Simulation summary

* Pd5SnAs in P4/mmm: r²SCAN worst-axis ρ0λ 15.3 ×10⁻¹⁶ Ω m²